Simulation summary

PBEsol run on hexagonal ordered TlAgSe0.5Te0.5 in P-6m2 finished: isotropic shear modulus μ (Hill approximation) = 15.06 GPa, E_Hill = 40.09 GPa, C11 = 88.54 GPa, C12 = 60.13 GPa, C13 = 25.31 GPa, C33 = 31.84 GPa
HLE17 run on Cd4SSe3 in Pm, -1.6% biaxial strain in the (001) plane finished: calculated Eg^dir = 1.620 eV
PET-MAD-S 1.6 (machine-learned potential) run on monoclinic ordered Si1.5Sn0.25Ge0.25C in Cm finished: incompressibility = 117 GPa
PBEsol run on cubic NaMgHgSb (sodium magnesium mercury antimonide) in F-43m finished: Poisson's ratio νH in the Hill approximation = 0.242, polycrystalline P-wave velocity = 3.362 km/s, transverse sound velocity vt of the polycrystalline aggregate = 1.960 km/s, Debye temperature (elastic) = 226.4 K
r2SCAN run on hexagonal KGaSi (potassium gallium silicide) in P63/mmc (remark: without LO-TO splitting) finished: maximum zone-center phonon frequency (no LO-TO splitting) = 381 cm-1
rVV10 run on SnFe2I6 in C2/m finished: average volume per atom = 35 Å3/atom
PBEsol run on BAl2P3 in Immm (remark: doubtful: it relaxed to a cell whose proportions differ from the given one's by over 8%) finished: average volume per atom = 14 Å3/atom
PBEsol run on rhombohedral Na2PbCdCl6 (sodium lead cadmium chloride) in R3 finished: average volume per atom = 26 Å3/atom